r2SCAN gives rhombohedral Tl6WO12 (R-3) a ρ of 10.26 g/cm3, an energy relative to competing phases of -5 meV per atom and an atomisation energy per atom of 3.95 eV/atom.